Calculated properties

Within r2SCAN, a Na$_{4}$SnSe$_{4}$(001) slab in P$\bar{4}$2$_{1}$c, no. 114 (7.3 Å thick film) is found to have an ionization energy of 5.93 eV.
Within HSE03, a BaSe$_{2}$S(100) slab in P$\bar{4}$2$_{1}$m, no. 113 (3.5 Å thick film) is found to have an ionization energy of 4.64 eV.
Within r2SCAN+D3(BJ)-ATM, a sheet of WMoS3Se in Cm (1 layer) (remark: doubtful) is found to have an ionization energy of 6.08 eV.
The (110) surface of GaNbO4 in I41md (9.3 Å film) was studied in vdW-DF3-opt2, where its ionization energy equals 8.09 eV.
Within r2SCAN+D3(BJ)-ATM+SOC, the (110) surface of Mg2ZnS2Se in Cmc21 (12.0 Å film) is found to have an ionization energy of 6.62 eV.
A two-dimensional crystal of PdCuBr$_{6}$ in C2/m, no. 12 (2-layer-thick film) was studied in HSE06+D3(BJ), where its ionization energy equals 7.17 eV.
A two-dimensional crystal of InCrS$_{3}$ was studied in vdW-DF2, where its ionization energy equals 6.42 eV.
Within HSEsol, a sheet of ScOBr is found to have an ionization energy of 8.11 eV.
Within r2SCAN, an AgTaO$_{3}$(100) slab in P4/mbm, no. 127 (5.5 Å thick film) is found to have an ionization energy of 6.23 eV.
Within HISS, the (110) surface of Ag2GeTe3 in Cmc21 (13.2 Å film) is found to have an ionization energy of 5.76 eV.
Within SCAN+rVV10, a Ga$_{5}$PAs$_{3}$Sb(010) slab in Imm2, no. 44 (8.1 Å thick film) is found to have an ionization energy of 4.84 eV.
As measured, InP (F-43m) has an ionisation energy of 5.65 eV ((100) face, cleaned and annealed surface, UV photoemission). The (100) surface of InP in P42/mnm (14.3 Å film) was studied in LDA, where its ionization energy equals 5.43 eV.
The (010) surface of Ba2CaUO6 in P21/c (9.1 Å film) was studied in HSEsol, where its ionization energy equals 5.66 eV.
Within rMS-RPBEl, a two-dimensional crystal of ZrV$_{2}$SnSe$_{8}$ in C2, no. 5 (2-layer-thick film) is found to have an ionization energy of 5.55 eV.
Within HSEsol, a Mg$_{2}$Zn$_{3}$SSe$_{4}$(010) slab in Cm, no. 8 (8.1 Å thick film) is found to have an ionization energy of 6.66 eV.
a NaLiTe(010) slab in Pnma, no. 62 (4.6 Å thick film) was studied in LDA, where its ionization energy equals 4.47 eV.
a Bi$_{3}$InSe$_{6}$(010) slab in P2$_{1}$/m, no. 11 (4.1 Å thick film) was studied in PBEsol, where its ionization energy equals 5.61 eV.
A (11-20) film of Ga3AlPSb3 (about 8 Å thick (on the ordered crystal's own axes), with As for the outermost Sb) was studied in HISS, where its ionization energy equals 5.70 eV.
Within PBEsol, a SrHOBr(11$\bar{2}$0) slab in P6$_{3}$mc, no. 186 (10.4 Å thick film) is found to have an ionization energy of 6.03 eV.
Within HSEsol, a Ga$_{4}$N$_{3}$As(010) slab in Cm, no. 8 (6.7 Å thick film) is found to have an ionization energy of 5.78 eV.
a Cs$_{3}$IrH$_{6}$(110) slab in Fm$\bar{3}$m, no. 225 (12.7 Å thick film) was studied in PBEsol, where its ionization energy equals 3.23 eV.
Within HSE06, a Sr$_{4}$Sb$_{2}$O(100) slab in I4mm, no. 107 (9.9 Å thick film) is found to have an ionization energy of 2.97 eV.
Within v2-sregTM, a CsTeSe$_{3}$(001) slab in P2$_{1}$/c, no. 14 (6.5 Å thick film) is found to have an ionization energy of 3.91 eV.
Within PBEsol, a two-dimensional crystal of Zr$_{3}$TiS$_{8}$ is found to have an ionization energy of 6.21 eV.
Within HSE06, a two-dimensional crystal of H$_{3}$OBr (remark: doubtful) is found to have an ionization energy of 8.47 eV.
Within HISS, a KZrSe$_{2}$F(010) slab in P2$_{1}$/m, no. 11 (7.7 Å thick film) is found to have an ionization energy of 6.22 eV.
A two-dimensional crystal of ZrF$_{4}$ was studied in HSE06, where its ionization energy equals 11.49 eV.
Within r2SCAN, a vacancy-ordered double perovskite Cs$_{2}$TeBr$_{6}$(111) slab (12.6 Å thick film) is found to have an ionization energy of 6.15 eV.
Within WC, the (110) surface of chalcopyrite AgInSe2 in I-42d (6.4 Å film) is found to have an ionization energy of 5.72 eV.
The (10-10) surface of Zn3S2Te in P63mc (3.4 Å film) was studied in optPBE-vdW, where its ionization energy equals 4.97 eV.
a Cu$_{2}$SiS$_{3}$(110) slab in Cmc2$_{1}$, no. 36 (16.3 Å thick film) was studied in r2SCAN, where its ionization energy equals 5.44 eV.
a Ga$_{2}$Al$_{2}$NP$_{3}$(11$\bar{2}$0) slab in R3m, no. 160 (7.3 Å thick film) was studied in r2SCAN, where its ionization energy equals 5.74 eV.